Computed values

[PBEsol] NiFe4Mn2(11-20) slab (space group R-3m), d_slab = 4.8 Å (remark: doubtful): work function = 4.28 eV
[PBEsol] Zn5AuSr2 (space group P21/m): electronic density of states near the Fermi level (within about 0.4 eV) = 0.513 states/eV per atom